First-principles data

When the reaction H* + H* → H2(g) (recombinative desorption; both atoms leave one Ge atom) with both atoms from the first of two neighbouring top atoms that aren't dimerised (GeH-H and GeH-H) on H-terminated Ge(001)-(2×1) under −1.5% biaxial strain (surface cell area 2.48 nm²) is calculated with transition-state theory on RPBE//r2SCAN+rVV10 (remark: r2SCAN+rVV10 missed its lab check on barriers), the log k (base 10, s⁻¹), 300 °C is 0.7, the log k (base 10, s⁻¹), 400 °C is 2.6 and the log k (base 10, s⁻¹), 500 °C is 4.1.

When interstitial Si in β-Si3N4 (space group P63/m) (net spin 1 μB at charge -3 and 0 μB at charge -4, in a metastable form at charge -3) is calculated with HSE06 (remark: an unsure charge correction), the charge-state transition level (-4/-3) referenced to the VBM is 4.96 eV and the charge-state transition level (-4/-3) under the CBM is 0.81 eV.

We ran PBEsol ΔSCF on r2SCAN+rVV10 geometries on a surface Mg atom (bonded to 5 O, and to N of the adsorbate; 0.1 Å above the adsorbate-free surface's top heavy atom) beside intact adsorbed HNMe2 on bare MgO (100) substrate (0.71 nm⁻² coverage) (remark: its calibration, in a metal, may not carry over) and found that its EB(Mg 2p3/2) (adsorbate-free surface E_vac = 0, calibrated to one experimental line) is 53.37 eV.

When the band of the umbrella of CH3 bonded to Si (3 modes per cell) at the reacting site after the step O-H* + SiMe3Cl → O-SiMe3* + HCl on amorphous SiO2 surface with 4.1 OH groups per nm² (1.5 nm² supercell) is calculated with rev-vdW-DF2 (remark: such values missed their lab check in r2SCAN+rVV10; one small patch, and a learned potential made the glass; the product may have lower forms), the intensity-weighted ⟨ν̃_harm⟩ is 1238 cm⁻¹.

When the C-Cu pair (C_Si–Cu_i) in Si (silicon) (total spin moment of 0 μB in the +1 charge state and 1 μB in the 0 charge state) is calculated with HISS (remark: one charge is never the lowest (negative U); the pair isn't bound at some charges; such values missed their lab check), the vertical emission energy for radiative capture of an electron by the defect in charge state +1 is 0.10 eV, the vertical photoionization energy for electron emission from charge state 0 is 0.16 eV, the vertical PL energy, valence band hole captured by the defect at q = 0 is 1.26 eV and the vertical optical ionization energy, hole to the valence band, initial charge state +1 is 1.32 eV.

We ran RPBE//rev-vdW-DF2 on the reaction Ti(CH3)CpCl2* → TiCpCl2* + CH3* on Al-terminated γ-TiAl(110) (remark: this method puts whole depositions too far uphill; may include the slab's own magnetism) and found that its reaction energy with each species adsorbed separately is -0.92 eV.

We ran r2SCAN+rVV10 on an initially bare wurtzite ZnO(10-10) slab with 8.9 adsorbed HCl per nm² (surface unit cell of 1.34 nm²) (remark: a rebuilt layer, which a real surface needn't reach; from a provisional projection) and found that its mean ICOHP per Cl–Zn bond, added Cl with 2 Zn neighbours is -1.79 eV and its mean ICOBI per Cl–Zn bond, added Cl with 2 Zn neighbours is 0.26.

We ran r2SCAN+rVV10//rev-vdW-DF2 on the reaction AlH3* → AlH2* + H* on Al/Sc-terminated Al3Sc(111) (remark: this method puts whole depositions too far uphill) and found that its reaction energy with each species adsorbed separately is -0.40 eV.

When LaPtSn (space group P-62m, #189) (r2SCAN-relaxed structure) is calculated with r2SCAN with spin–orbit coupling + Boltzmann transport with a constant relaxation time (remark: the same calculation in r2SCAN missed its lab check on Hall coefficients for a constant mean free path; the mean Hall coefficient's sign depends on the scattering that is assumed; so anisotropic that a polycrystal's value can lie far from the mean), the ordinary RH at 295 K (H ∥ a, low-field limit, negative if electron-like) is -1.74 ×10⁻¹⁰ m³/C, the ordinary Hall coefficient R0 in the low-field limit (T = 295 K, H ∥ c, negative for electrons) is -2.77 ×10⁻¹⁰ m³/C and the ordinary RH at 295 K (low-field limit, directional average, negative if electron-like) is -2.08 ×10⁻¹⁰ m³/C.

We ran harmonic transition-state theory on r2SCAN+rVV10//rev-vdW-DF2 on ZnCl2* → ZnCl* + Cl* on Ir(111) (remark: the same calculation in rev-vdW-DF2 missed its lab check on barriers) and found that its log10 k_fwd (s⁻¹) at 200 °C is 10.6, its log10 k_fwd (s⁻¹) at 300 °C is 11.1, its log10 k_fwd (s⁻¹) at 400 °C is 11.4, its 300 °C reverse rate constant per site at unit coverages, log10(k/s⁻¹) is 9.6 and its log10 of the reaction probability per gas-surface collision at 300 °C is 0.0.

When H at an interstitial site (H_i) in InGaZnO4 (IGZO) (space group P2/m, #10) (Ga and Zn ordered in rows, charge +1, atom: Zn with 5 O at 1.93 to 2.26 Å, 2.2 Å from the defect) is calculated with PBEsol ΔSCF on r2SCAN geometries (remark: such values missed their lab check, which had only other elements), the change in zinc 2p binding energy from its perfect-crystal value is 0.62 eV.

We ran B3LYP-D4/C-PCM on the first transition state in the aqueous cleavage of the Si-C bond of Si(CH3)3-CH3 (a cluster model of a low-k organosilicate) by water (3 further explicit waters, in pure water, dissociative path; at this point: Si-C breaks and H transfer) and found that its Si–C(leaving group) distance is 2.270 Å and its magnitude of the imaginary vibrational frequency is 181 cm⁻¹.

We ran rev-vdW-DF2 on r2SCAN+rVV10 geometries on the reaction Si-O + H2O → Si-OH + H-O of one molecule with one Si-O bond in Si2N2O in non-crystalline form (for one 1.63 Å Si–O bond selected for low transition-state energy, attacked Si coordinated by 3 O and 1 N, leaving O by 2 Si, Si–O–Si angle 122°) (remark: barely checked against measurements; a learned potential made the glass; probably about 0.2 eV too low, to judge by coupled cluster on molecules; the attacked bond doesn't fully break) and found that its E(TS) − E(free molecule) − E(empty glass) is 0.13 eV and its ETS − E(lowest state of the molecule beside the bond) is 0.72 eV.

We ran r2SCAN on a Ga atom (bonded to 4 O; 3.22 Å from the defect) at interstitial H (charge -1; as a hydroxyl; nearest metals Zn at 2.4 Å, Zn at 2.4 Å, Zn at 2.6 Å, In at 2.9 Å and In at 3.0 Å) in amorphous In-Ga-Zn oxide (In:Ga:Zn = 2:1:2) (remark: such values missed their lab check; a learned potential made the glass; it may ionize in a larger cell; metals trap two of the electrons, and in HSE06 such forms are almost never as stable as charge +1; includes a lasting rearrangement of the glass) and found that its C_Q(⁷¹Ga) is -21.1 MHz and its asymmetry ηQ of the quadrupole coupling tensor is 0.15.

When a single gas-phase pair of neutral Ag and Hf atoms (b = 0 trajectory on the lowest electronic state found, as a function of relative translational energy) is calculated with scalar-relativistic CCSD(T) (remark: not checked against measurements; lacks spin-orbit coupling, which matters here), the minimum interatomic separation R_min in a collision at 1 eV is 2.067 Å, the minimum interatomic separation R_min in a collision at 3 eV is 1.928 Å, the minimum interatomic separation R_min in a collision at 10 eV is 1.700 Å, the minimum interatomic separation R_min in a collision at 30 eV is 1.457 Å and the minimum interatomic separation R_min in a collision at 100 eV is 1.187 Å.

We ran PBEsol on r2SCAN+rVV10 geometries on a free-standing (101) slab of tetragonal (P42/nmc) Hf0.5Zr0.5O2 with 5 cation layers (indices defined for lattice constants 3.6, 3.6, 5.2 Å, hafnium and zirconium occupying alternate planes, double-sided adsorption with 5 H2O per side in a 45 Å² cell) (remark: not checked against measurements; some molecules are loosely bound and turn easily; sensitive to the arrangement of H) and found that its size of the vacuum-level shift from one face to the other is 0.91 eV.

We ran PBEsol on r2SCAN geometries on Al_i diffusion in Ti5Si3 (pentatitanium trisilicide) (space group P6_3/mcm, #193) (remark: not checked against measurements) and found that its energy barrier for migration parallel to [001] is 2.05 eV, its upper limit on the migration energy for diffusion in all three dimensions is 4.11 eV, its E_sol of Al at the highest saddle point (μ_Al = E_bulk) is 2.92 eV, its energy cost of the true interstitial over the most stable form, where it replaces a host atom on its site is 0.45 eV and its migration barrier for purely interstitial diffusion, without occupying a host lattice site is 1.60 eV.

We ran r2SCAN+rVV10 on anatase TiO2 with 1 Zn for Ti and 2 Ta for Ti in 8 formula units (lowest arrangement found, stress-free, space group Cm) (remark: not checked against measurements) and found that its O contribution to the valence band maximum is 0.88, its Zn contribution to the valence band maximum is 0.08, its Ti-projected weight of the conduction band edge is 0.91 and its Ta-projected weight of the conduction band edge is 0.07.

We ran ωB97X-D3(BJ) on gaseous TiCl(NH2)⁻ (doublet, anion of: amidochlorotitanium) and found that its ZPE is 0.646 eV, its minimum harmonic frequency ω_min is 70 cm⁻¹ and its highest ν_harm is 3658 cm⁻¹.

When gaseous MoCp(CO)2⁻ (singlet, anion of: dicarbonyl(cyclopentadienyl)molybdenum) is calculated with ωB97X-D3(BJ), the ZPE is 2.777 eV.

We ran harmonic transition-state theory on rev-vdW-DF2 on the reaction SiH3N(CH3)2* → N(CH3)2* + SiH3* on Si/Ti-terminated C54-TiSi2(131) (axes a < b < c) (remark: this method missed its lab check on barriers) and found that its log10 k_fwd (s⁻¹) at 200 °C is 11.7, its log10 k_fwd (s⁻¹) at 300 °C is 11.9, its log10 k_fwd (s⁻¹) at 400 °C is 12.1, its 300 °C reverse rate constant per site at unit coverages, log10(k/s⁻¹) is 5.6 and its log10 of the reaction probability per gas-surface collision at 300 °C is 0.0.

When gaseous WCl4(NCO) (name: tetrachloro(isocyanato)tungsten) is calculated with ωB97M-V//ωB97X-D3(BJ) (remark: not checked against measurements), the EA_ad is 3.55 eV.

We ran rev-vdW-DF2 with HSE06 band edges on Y incorporated on the Al sublattice (Y_Al) in α-aluminum fluoride (each chemical potential set to the energy per atom of the pure element) (remark: not converged with the cell's size; not checked against measurements) and found that its formation energy with the Fermi level at midgap is -1.04 eV and its preferred defect charge q with the electron chemical potential at mid-gap is 0.00 e.

We ran PBEsol on r2SCAN geometries on the γ-line for a rigid shift of 1/3[-12-10] on the (10-11) plane of Re (rhenium) (space group P6_3/mmc, #194) (remark: not checked against measurements) and found that its unstable stacking-fault energy, relaxed only along the normal is 1816 mJ/m².